* ZrCoGe(001) surface (P4/nmm), film thickness 12.8 Å: DFT (PBEsol) E_vac − EF 3.13 eV
* In6Si6PTe17 (Cm): r²SCAN+D3(BJ)-ATM calculated widest DOS gap near the Fermi level EF 0.632 eV, calculated HOMO-LUMO gap 0.000 eV
* SrLaIr2Ge4(010) surface (Amm2), film thickness 8.8 Å: r2SCAN meta-GGA density of states within about 0.2 eV of the Fermi energy 0.595 states/eV per atom
* ZrNbTe4 (C2/m), neutral Zr-on-Nb antisite defect (Zr(Nb)), 36 atoms per supercell, pure elements as reference: SG4 (remark: doubtful: it includes the strain energy of another functional's geometry) energy of formation -1.54 eV
* AgAuS2 (P21/c), Se substituting for S (3-fold site), 12.5% Se: HSE06 hybrid DFT (remark: doubtful: the k-points may have missed a band edge, or a crossing of bands) calculated widest DOS gap near the Fermi level EF 1.108 eV, calculated HOMO-LUMO gap 1.108 eV
* Ba2SrV2O8 (R-3m), neutral O interstitial (O(i)), 26 atoms per supercell, pure elements as reference: rSCAN (remark: doubtful: it includes the strain energy of another functional's geometry) energy of formation 3.38 eV
* TaNbAsP (Cc), Si incorporated on the As sublattice (Si(As)) (site 1 of 2), 1-in-8 replacement: N12 calculated HOMO-LUMO gap 0.000 eV
* YVO4 (I4_1/amd), Ta incorporated on the Y sublattice (Ta(Y)), 1-in-6 replacement: r2SCAN meta-GGA (remark: doubtful: it includes the strain energy of another functional's geometry) substitutional energy 5.07 eV
* LaPdMnGe2 (I-4m2), neutral Pd interstitial (Pd(i)), 25-atom simulation cell: DFT (PBEsol) largest displacement of a host atom 0.415 Å
* SrMgAg2Ga2, (10-10)-cut slab, ~12 Å thick: r2SCAN meta-GGA (remark: doubtful) density of states within about 0.2 eV of the Fermi energy 0.503 states/eV per atom
* Sr2MgPt2Sn3 (Cm), Cd substituting for Sn (site 3 of 3), 1 in 12: r²SCAN+D3(BJ) density of states within about 0.4 eV of the Fermi energy 0.385 states/eV per atom
* HgGeSe(11-20) surface (P3m1), film thickness 9.8 Å: HSE06 hybrid DFT (remark: doubtful: this k-mesh is coarse for a metal) IP 4.83 eV
* MgMnSn (P4/nmm), As substituting for Sn, 1 in 8: HSE06 hybrid DFT density of states within about 0.4 eV of the Fermi energy 0.279 states/eV per atom, spin polarization P close to the Fermi level -20.41 %, total spin moment per cell 33.34 μ_B, max. atomic spin moment ms 4.363 μ_B
* Hf3Se (I-4): MACE-MPA-0 (machine-learned potential) isotropic shear modulus μ (Hill approximation) 53.46 GPa, Hill-averaged Young's modulus 142.7 GPa, elastic stiffness constant C11 201.7 GPa, elastic stiffness constant C12 120.3 GPa, elastic stiffness constant C13 104.3 GPa, elastic stiffness constant C33 233.7 GPa
* ZrBi (P2_13), neutral Zr interstitial (Zr(i)), 32-atom simulation cell: r²SCAN+D3(BJ)-ATM+SOC density of states within about 0.4 eV of the Fermi energy 0.544 states/eV per atom
* NbRhCo4 (F-43m): vdW-DF2 density of states within about 0.4 eV of the Fermi energy 1.444 states/eV per atom, spin polarization P close to the Fermi level -50.52 %, max. atomic spin moment ms 1.297 μ_B
* IrIn (C2/m): DFT (PBEsol) mean atomic volume 18.0 A^3/atom
* Hg2Zn2S3Se (Pm), neutral vacancy on the S sublattice (V(S)) (site 2 of 3), 32 atoms per supercell, pure elements as reference: MACE-MPA-0+D3(BJ) (machine-learned potential) energy of formation 2.40 eV
* Cr (Pm-3n), Nb substituting for Cr (14-fold site), 1 in 32: HSE06 hybrid DFT density of states within about 0.4 eV of the Fermi energy 0.420 states/eV per atom
* MnSeO4 (Pnma), N incorporated on the O sublattice (N(O)) (2-fold site), x_N = 6.25%: PBEsol+DMFT (remark: not the ground state) maximum long-time d-shell magnetic moment in the paramagnetic phase 4.855 μ_B, highest instantaneous on-site magnetic moment of the d electrons 4.870 μ_B
* AgBO2(001) surface (C2/c), film thickness 5.7 Å: HSE12 electron affinity (EA) 3.29 eV
* Ti5WGe2Si2(010) surface (Cmmm), film thickness 6.5 Å: HSE06 hybrid DFT density of states within about 0.2 eV of the Fermi energy 0.473 states/eV per atom
* Pt4Cu3Al(100) surface (C2/m), film thickness 3.9 Å: r2SCAN meta-GGA surface energy γ 1.99 J m-2
* Ru2CoCuAl2(110) surface (P4/mmm), film thickness 6.1 Å: DFT (PBEsol) (remark: doubtful) net spin moment 0.23 μB/atom
* ZrMoN2 (P31m), neutral Zr-on-Mo antisite (6-fold site), 36-atom cell, from the pure elements: HSE06 hybrid DFT (remark: doubtful: it includes the strain energy of another functional's geometry) energy of formation -2.70 eV
* Cu2ZnBr4(101) surface (I-42m), film thickness 5.0 Å: r2SCAN meta-GGA IP 5.59 eV
* La2Y3(11-20) surface (R-3m), film thickness 7.2 Å: HSE06 hybrid DFT calculated Eg 0.00 eV
* Sn2TiO4 (P4_2/mbc), Mn incorporated on the Ti sublattice (Mn(Ti)), 1-in-4 replacement: r2SCAN meta-GGA total spin moment per cell 3 μ_B, max. atomic spin moment ms 2.744 μ_B
* NaBaGaF6 (P312), neutral Cu interstitial (Cu(i)), 27-atom simulation cell: DFT (PBEsol) calculated HOMO-LUMO gap 0.487 eV
* SrMgSn (Pnma), (100) surface, 8.1 Å film: DFT-LDA E_vac − EF 4.14 eV
* CdZn5O6 (Cm), neutral vacancy on the Zn sublattice (V(Zn)) (site 2 of 5), 24-atom simulation cell: DFT (PBEsol) (remark: doubtful: the moment doesn't fit the electron count, so bands are partly filled on this k-mesh) total spin moment per cell 1.681 μ_B, max. atomic spin moment ms 0.298 μ_B
* ScAs (P63/mmc): DFT (PBEsol) density of states within about 0.4 eV of the Fermi energy 0.190 states/eV per atom